First-principles data

Within rev-vdW-DF2, SiHI2 adsorbed on Si-terminated NiSi2(111) precovered with 1.7 PF3 per nm² (1.15 nm² cell) (remark: an adsorbed state may be short-lived) is found to have a shortest bond from adsorbate Si to surface Si of 2.34 Å, a I-Si bond length within the adsorbate of 2.49 Å and a Si-H bond length within the adsorbate of 1.50 Å.

A pair of substitutional manganese (replacing copper) and interstitial nitrogen atoms in Al2Cu in I4/mcm (theta-phase crystal structure, 96 atomic sites per supercell) was studied in PBEsol on rescaled r2SCAN geometries (remark: not checked against measurements; the functionals find different magnetic states; may not be converged with the k-mesh), where its binding energy (of the most stable configuration found, positive if they attract) equals 0.055 eV.

A Ga atom (bonded to 4 O; to 5 O without the defect; 2.41 Å from the defect) at an O vacancy (charge 0; the missing O was bonded to 1 In and 3 Ga; nearest metals Ga at 1.5 Å, Ga at 2.0 Å, Ga at 2.4 Å, In at 2.5 Å and Ga at 3.2 Å) in amorphous oxide with a metal composition of In:Ga:Zn = 1:4:1 was studied in HSE06 on r2SCAN geometries (remark: such values missed their lab check; a learned potential made the glass), where its quadrupole coupling C_Q of ⁷¹Ga equals 19.1 MHz.

the gas-phase reaction Ir(allyl)(C2H4)2 → Ir(C2H4)2 + allyl was studied in a collision-limit estimate on CCSD(T)//PBE0-D3(BJ) (remark: not checked against measurements; the program warned about an electronic state), where its log10 of an upper bound on the high-pressure rate constant in s⁻¹ (400 °C) equals -1.9.

An N atom (bonded to H and 2 C, and to Si of the surface; donating an H bond to N) of intact adsorbed HNMe2 on a-Si3N4 carrying 4.3 F and 4.3 NH per square nanometre (areal coverage of 0.86 per square nanometer) was studied in HSE06 ΔSCF on r2SCAN+rVV10 geometries (remark: not checked against measurements; one small patch, and a learned potential made the glass; the surface is metastable, as it has a lower form), where its core-level N 1s binding-energy shift (relative to N bonded to H and 2 C in gaseous HNMe2) equals 0.84 eV.

the aqueous oxidation of the Si-Si bond of Si(SiH3)3-SiH3 (a silicon cluster model) by peracetic acid with HF (nonconcerted oxidation, 3 additional explicit H₂O, 1 M preformed etchant complex) was studied in PBE0-D3(BJ)/SMD//B3LYP-D4 (remark: this method missed its lab check; the change with temperature is unreliable), where its log10 of the Eyring rate per bond in s⁻¹ (80 °C, 1 mol/L of preassociated etchant) equals -4.2.

One Cl2 molecule in amorphous TiSi2O6 network (lowest-energy interstitial site of one cell, centre 2.89 Å from the nearest pristine host atom, shortest contact with the host Cl···O 2.83 Å, static configuration) was studied in r2SCAN+rVV10 (remark: a learned potential made the glass; for the intact gas, which may also react with the glass), where its harmonic wavenumber of the guest with the glass held still (highest mode) equals 540 cm-1, its harmonic wavenumber of the guest with the glass held still (2nd highest mode) equals 130 cm-1, its harmonic wavenumber of the guest with the glass held still (3rd highest mode) equals 110 cm-1, its harmonic wavenumber of the guest with the glass held still (4th highest mode) equals 90 cm-1, its harmonic wavenumber of the guest with the glass held still (5th highest mode) equals 70 cm-1 and its harmonic wavenumber of the guest with the glass held still (6th highest mode) equals 40 cm-1.

An interstitial manganese atom in ZrB2 in P6/mmm was studied in DFT-r2SCAN (remark: not checked against measurements; may not be converged with the cell's size; it pushes an atom of B off its site), where its solution energy (against bulk Mn) equals 8.02 eV.

the cleavage of the Mo–O bond by aqueous HF2⁻ in the MoO2(OH)-OMoO2OH cluster model of MoO3 (with 6 extra explicit water molecules and 1 M etchant, route where the new group first attaches to the metal) was studied in PBE0-D3(BJ)/SMD//B3LYP-D4 (remark: this method missed its lab check; the change with temperature is unreliable; the metal has fewer neighbors than in many solids, so may react far more easily than its film; the metal may hold too few waters; ωB97M-V's barriers on metals are below measured ones; forms with a further bridge, which can be much lower, were left out), where its log10 of the Eyring rate per bond in s⁻¹ (80 °C, 1 mol/L of etchant) equals 8.4.

the reaction CpH* → (Cp)* + H* on Mo/Si-terminated tetragonal MoSi2(110) was studied in harmonic transition-state theory on rev-vdW-DF2 (remark: this method missed its lab check on barriers; the barrier may be too low, as DFT didn't follow the whole path), where its log10 of the forward rate constant in s⁻¹ (200 °C) equals 3.1, its log10 of the forward rate constant in s⁻¹ (300 °C) equals 5.0, its log10 of the forward rate constant in s⁻¹ (400 °C) equals 6.4, its log10 of the backward rate constant in s⁻¹ (300 °C, per site at unit coverages) equals 6.7 and its log10 of the reaction probability per collision from the gas (300 °C) equals 0.0.

Cobalt replacing titanium in anatase TiO2 in I41/amd (overall spin moment 1 μB when the defect charge is 0, 2 μB when it is -1, metastable arrangement when it is -1) was studied in HISS + one-dimensional multiphonon theory with HSE06 coupling (remark: the same atoms are lower as another defect; a lower electronic state was found; other routes probably dominate; depends on where the coupling is taken; such values missed their lab check badly, and real capture can be far faster), where its direct multiphonon capture cross-section at 300 K (electron capture at charge 0) equals 7.4e-24 cm².

A Zn atom (bonded to 4 O; 2.77 Å from the defect) at an O vacancy holding two H (charge +2; as one H on metal and a hydroxyl; the missing O was bonded to 1 Ga and 2 Zn; nearest metals Ga at 1.9 Å, Zn at 2.0 Å, Zn at 2.5 Å, Ga at 3.3 Å and Zn at 3.4 Å) in amorphous oxide with a metal composition of In:Ga:Zn = 1:1:2 was studied in LAK on r2SCAN geometries (remark: such values missed their lab check; a learned potential made the glass), where its quadrupole coupling C_Q of ⁶⁷Zn equals 29.9 MHz.

Within r2SCAN with HSE06 band edges, hydrogen replacing arsenic in AlGa7As8 in F-43m (ordered alloy, 16e Wyckoff site, 4-fold Ga coordination, average bond length 2.46 Å) (remark: such peaks were too low in GaN) is found to have an emission peak if radiative (electron capture at charge +2) of 0.47 eV.

Within rev-vdW-DF2, atomic F on the Si-terminated IrSi(011) surface (axes b < a < c, the most weakly bound atom of an adsorbed layer of 5.1 F atoms/nm² (4 per cell), with the others left on the surface, most stable site) is found to have a largest displacement of a host atom (in the cell, from all its F atoms together) of 0.21 Å and a strain energy of the host lattice (in the cell, from all its F atoms together) of 0.72 eV.

An ordered monolayer of C6H6O (R-OH → RO* + ½ H2, R = phenyl) on bare Ni(111) (3.85 molecules per nm², 2 per cell) was studied in rev-vdW-DF2 (remark: not checked against measurements), where its work function of the uncoated surface equals 5.36 eV.

Within binary-encounter-Bethe (BEB) theory on G0W0 levels//ωB97X-D3(BJ), gaseous Sb(vinyl) (name: vinylantimony) (remark: not checked against measurements) is found to have a total electron-impact ionization cross section at 70 eV of 10.4 Å², a total electron-impact ionization cross section at 100 eV of 9.62 Å², a total electron-impact ionization cross section at 200 eV of 7.14 Å², a total electron-impact ionization cross section at 500 eV of 3.98 Å² and a total electron-impact ionization cross section at 1000 eV of 2.36 Å².

Within DD-PBE0 + transition-state theory with r2SCAN prefactors, amorphous indium zinc oxide (In:Zn = 1:2 in atomic ratio) with interstitial hydrogen (independent structural model 3 with 156 atoms) (remark: a learned potential made the glass; the activation energy is too high, to judge by measurements) is found to have an activation energy of the defect's diffusivity (charge +1, 100 to 400 °C) of 1.14 eV and a log10 of the diffusivity's Arrhenius prefactor in cm²/s (charge +1, 100 to 400 °C) of -1.4.

V_O with H and F added, near the amorphous Al2O3/amorphous SiO2 interface (0.6 Å deep in a-Al2O3, measured from interface 1) was studied in DFT-r2SCAN (remark: one site in one model; includes a wider rearrangement of the stack; the same calculation in HSE06 missed its lab check), where its transition level above valence band of amorphous Al2O3 (+2/0) equals 2.02 eV.

the reaction 7/2 Ti(N(CH3)2)2Cl2(g) + 1/2 Si2Cl6(g) → TiSi(s) + 5/2 TiCl4(g) + 7 CH3NCH2(g) + 7/2 H2(g) was studied in CCSD(T) with measured sublimation enthalpies and rev-vdW-DF2's formation energy of the solid, where its reaction enthalpy at 298 K equals 9.65 eV.

Migration of the ruthenium interstitial in TaN in P-62m was studied in DFT-r2SCAN, where its Bader charge of Ru (at the transition state) equals -0.35 e, its magnetic moment of Ru (at the transition state) equals 0 μB, its relaxation volume (at the transition state) equals 19.1 Å³, its shortest Ru-N distance (at the transition state) equals 1.94 Å and its shortest Ru-Ta distance (at the transition state) equals 2.15 Å.

Within binary-encounter-Bethe (BEB) theory on G0W0 levels//ωB97X-D3(BJ), gaseous GeF3(NH2) (name: aminotrifluorogermane) (remark: not checked against measurements) is found to have an electron-impact ionization rate coefficient (Maxwellian electrons, kT = 2 eV) of 4.2e-17 m³/s, an electron-impact ionization rate coefficient (Maxwellian electrons, kT = 3 eV) of 5.5e-16 m³/s, an electron-impact ionization rate coefficient (Maxwellian electrons, kT = 5 eV) of 5.4e-15 m³/s and an electron-impact ionization rate coefficient (Maxwellian electrons, kT = 10 eV) of 3.9e-14 m³/s.

Within ωB97M-V//ωB97X-D3(BJ), the gas-phase ion-pair formation e⁻ + Cu(nacnac)(PF3) → Cu(PF3)⁻ + nacnac⁺ (rearranged) + e⁻ (nacnac: N,N'-dimethyl-2,4-pentanediiminato) (remark: not checked against measurements) is found to have a thermochemical threshold energy at 0 K of 7.54 eV.

The reaction O-H* + SiCl4 → O-SiCl3* + HCl (first ligand exchange) on hydroxylated m-HfO2(-111) surface with 2.3 nm⁻² terminal OH, 2.3 nm⁻² bridging OH and 2.3 nm⁻² H2O (1.31 nm² surface cell) was studied in HSE06-D3(BJ)//r2SCAN+rVV10 (remark: not checked against measurements; other bonds change too), where its reaction energy (from the separated reactants to the separated products) equals -0.56 eV.

the gas-phase reaction MoCp2 + SiH3NHSiH3 → MoH(N(SiH3)2)Cp2 (second reactant: a molecular model of an imide bridge; surface modeled: silicon nitride) was studied in transition-state theory with Eckart tunneling on PBE0-D3(BJ)//ωB97X-D3(BJ) (remark: not checked against measurements; needs a change of spin, so may be far slower; another path, which needs no crossing of spins, may set the rate), where its log10 of the rate constant in cm³ molecule⁻¹ s⁻¹ (100 °C, singlet path, high-pressure limit) equals -22.2, its log10 of the rate constant in cm³ molecule⁻¹ s⁻¹ (200 °C, singlet path, high-pressure limit) equals -20.9, its log10 of the rate constant in cm³ molecule⁻¹ s⁻¹ (300 °C, singlet path, high-pressure limit) equals -20.0 and its log10 of the rate constant in cm³ molecule⁻¹ s⁻¹ (400 °C, singlet path, high-pressure limit) equals -19.3.

the reaction Ir(EtCp)(chd)* → Ir(cyclo[CH2CHCHCHCHCH])(EtCp)* + H* on Ir(100) (chd: 1,3-cyclohexadiene) was studied in optB88-vdW//rev-vdW-DF2 (remark: the same calculation in rev-vdW-DF2 missed its lab check), where its energy of the transition state relative to the gas-phase reactant equals -0.97 eV.

Antimony replacing carbon in TiC in Fm-3m (chemical-potential range limited by precipitation of the pure elements or by vacancies forming spontaneously, without other compounds as competing phases) was studied in PBEsol on r2SCAN geometries (remark: not checked against measurements), where its solution energy (Ti-rich, Sb from bulk Sb) equals 5.62 eV and its solution energy (C-rich, Sb from bulk Sb) equals 6.29 eV.

Within DFT-HSE06, a complex of a missing phosphorus atom and cadmium replacing gallium in zinc-blende GaP (global-minimum configuration found for each charge state) (remark: not checked against measurements) is found to have a transition level above the valence band top at a hydrostatic volume change of -1.5% (0/-1) of 1.542 eV, a transition level above the valence band top at a hydrostatic volume change of +1.5% (0/-1) of 1.592 eV, a transition level above the valence band top at -2% biaxial strain in the (001) plane in the most favourable orientation (0/-1) of 1.309 eV, a transition level above the valence band top at -1% strain under uniaxial stress along [110] in the most favourable orientation (0/-1) of 1.491 eV and a transition level above the valence band top at +1% strain under uniaxial stress along [110] in the most favourable orientation (0/-1) of 1.512 eV.

Within binary-encounter-Bethe (BEB) theory on G0W0 levels//ωB97X-D3(BJ), gaseous AsMe2(OSiMe3) (name: dimethyl(trimethylsiloxy)arsine) (remark: not checked against measurements) is found to have an electron-impact ionization rate coefficient (Maxwellian electrons, kT = 2 eV) of 6.4e-16 m³/s, an electron-impact ionization rate coefficient (Maxwellian electrons, kT = 3 eV) of 5.2e-15 m³/s, an electron-impact ionization rate coefficient (Maxwellian electrons, kT = 5 eV) of 3.4e-14 m³/s and an electron-impact ionization rate coefficient (Maxwellian electrons, kT = 10 eV) of 1.8e-13 m³/s.

Within G₀W₀@r2SCAN + r2SCAN relaxation energies, niobium replacing gallium in AlGa3P4 in P-43m (ordered alloy) (remark: less sure for a partly filled d or f shell; a charge may not be stable; not converged with the cell's size; not checked against measurements) is found to have a transition level above valence band (+2/+1) of 0.39 eV.

A complex of an interstitial oxygen atom and a substitutional selenium atom in diamond cubic Si (charge +1, spin 1/2, about Cs symmetry, nucleus: Si with 4 Si at 2.35 to 2.37 Å, 5.82 Å from the atom with the most spin, mean of 2 alike) was studied in DD-PBE0 on HSE06 geometries (remark: probably depends on the cell's size), where its net spin on the atom (in its Voronoi cell) equals 0.007 electrons.

Within RPBE on rescaled r2SCAN geometries, a free-standing 1.06 nm thick (01-12) film of Pt2Al3 in P-3m1 (15 atomic layers, 300 K, current along [01-1-1]) (remark: not checked against measurements) is found to have a ballistic conductance per width (Fermi level shifted by -0.2 eV) of 5.22 G₀/nm, a ballistic conductance per width (Fermi level shifted by -0.1 eV) of 3.60 G₀/nm, a ballistic conductance per width (Fermi level shifted by +0.1 eV) of 3.75 G₀/nm and a ballistic conductance per width (Fermi level shifted by +0.2 eV) of 3.62 G₀/nm.

Ca segregated at the Σ3 (111)[1-10] symmetric tilt grain boundary in fcc Cu (A = 0.66 nm² per solute) was studied in RPBE (remark: the same calculation in r2SCAN missed its lab check), where its segregation energy from a substitutional site in bulk Cu (negative if bound) (most stable site) equals 0.04 eV.